transition-state theory on r2SCAN+rVV10 predicts that the reaction O-H* + HfI4 → O-HfI3* + HI at a full inhibitor layer of bis(dimethylamino)dimethylsilane (bound by SiMe2(NMe2)2 + H* → SiC4H12N* + C2H7N; 2.1 per nm²), less one molecule per cell, on amorphous SiO2 with 4.1 OH per nm² (1.45 nm² cell, gas at 10 Pa) (remark: not checked against measurements; an unconfirmed saddle; one patch of a glass that a learned potential made; the reference layer relaxed to a lower form; the slab has a lower form; with estimated vibrations) has a Arrhenius activation energy of the reaction from the adsorbed state (250 °C) of 0.60 eV, a log10 of the prefactor of the reaction from the adsorbed state in s⁻¹ (250 °C) of 13.1, a log10 of the rate constant of the reaction from the adsorbed state in s⁻¹ (250 °C) of 7.3, a log10 of the reverse rate constant in s⁻¹ (250 °C) of 10.2 and a log10 of the reaction probability per collision (250 °C) of -2.8.

transition-state theory on rev-vdW-DF2//r2SCAN+rVV10 gives the reaction GeH4 → GeH3* + H* (with the H going to the surface's N, opening one of the surface's Si-N bonds) on amorphous Si3N4 with surface densities of 4.3 NH2 and 4.3 NH per nm² (lateral cell area 1.16 nm², under 10 Pa of gas) (remark: this method missed its lab check on sticking probabilities; its edge-sharing tetrahedra may be unusually reactive; one patch of a glass that a learned potential made; the slab has a lower form) a Arrhenius activation energy of the reaction from the adsorbed state (250 °C) of 0.98 eV, a log10 of the rate constant of the reaction from the adsorbed state in s⁻¹ (250 °C) of 2.7, a log10 of the reverse rate constant in s⁻¹ (250 °C) of 6.8 and a log10 of the forward rate per site in s⁻¹, ignoring the reverse reaction (250 °C) of -5.6.

transition-state theory on r2SCAN+rVV10 gives the reaction HfI4 → HfI3* + I* at a full inhibitor layer of ethanol (bound by EtOH → C2H5O* + ½ H2; 6.7 per nm²), less one molecule per cell, on bare W(110) (1.48 nm² cell, gas at 10 Pa) (remark: not checked against measurements; a lower path may exist; from a constrained structure, not a true saddle; the inhibitors move aside, over an unknown barrier; the reference layer relaxed to a lower form; the top may be a constrained point on the way into the layer; with estimated vibrations) a Arrhenius activation energy of the reaction from the adsorbed state (250 °C) of 0.09 eV, a log10 of the prefactor of the reaction from the adsorbed state in s⁻¹ (250 °C) of 12.9, a log10 of the rate constant of the reaction from the adsorbed state in s⁻¹ (250 °C) of 12.1, a log10 of the reverse rate constant in s⁻¹ (250 °C) of 10.2 and a log10 of the forward rate per site in s⁻¹, ignoring the reverse reaction (250 °C) of 2.6.

transition-state theory on rev-vdW-DF2//r2SCAN+rVV10 predicts that the reaction Hf(NMe2)4 → C8H23HfN4* + H* (by C-H scission; Hf(NMe2)4 = tetrakis(dimethylamido)hafnium) at a full inhibitor layer of N,N-dimethylaniline (bound by PhNMe2 → C8H10N* + ½ H2; 1.9 per nm²), less one molecule per cell, on Ru (0001), bare (lateral cell area 1.57 nm², under 10 Pa of gas) (remark: not checked against measurements; with estimated vibrations) has a Arrhenius activation energy of the reaction from the adsorbed state (250 °C) of 0.35 eV, a log10 of the rate constant of the reaction from the adsorbed state in s⁻¹ (250 °C) of 9.7, a log10 of the reverse rate constant in s⁻¹ (250 °C) of 7.0 and a log10 of the reaction probability per collision (250 °C) of 0.0.

transition-state theory on r2SCAN+rVV10 gives the reaction O-H* + HfCp2Cl2 → O-Hf(C5H5)2Cl* + HCl (HfCp2Cl2 = dichlorobis(cyclopentadienyl)hafnium) at a full inhibitor layer of bis(dimethylamino)dimethylsilane (bound by SiMe2(NMe2)2 + H* → SiC4H12N* + C2H7N; 1.7 per nm²), less one molecule per cell, on OH-terminated amorphous HfO2 (6.7 OH nm⁻²) (lateral cell area 1.19 nm², under 10 Pa of gas) (remark: not checked against measurements; from a constrained structure, not a true saddle; one patch of a glass that a learned potential made; with estimated vibrations) a Arrhenius activation energy of the reaction from the adsorbed state (250 °C) of 1.36 eV, a log10 of the prefactor of the reaction from the adsorbed state in s⁻¹ (250 °C) of 13.4, a log10 of the rate constant of the reaction from the adsorbed state in s⁻¹ (250 °C) of 0.3 and a log10 of the reaction probability per collision (250 °C) of -5.8.

transition-state theory on ωB97M-V//r2SCAN+rVV10 predicts that the reaction [CH3S]* + Mo(CO)6 → [CH3S]Mo(CO)5* + CO at a full inhibitor layer of methanethiol (bound by MeSH + OH* → CH3S* + H2O; 4.5 per nm²) on OH-terminated amorphous Al2O3 (7.2 OH nm⁻²) (lateral cell area 1.11 nm², under 10 Pa of gas) (remark: not checked against measurements; one patch of a glass that a learned potential made; the slab has a lower form; with estimated vibrations) has a Arrhenius activation energy of the reaction from the adsorbed state (250 °C) of 1.24 eV, a log10 of the rate constant of the reaction from the adsorbed state in s⁻¹ (250 °C) of 0.9, a log10 of the reverse rate constant in s⁻¹ (250 °C) of 8.6 and a log10 of the reaction probability per collision (250 °C) of -9.3.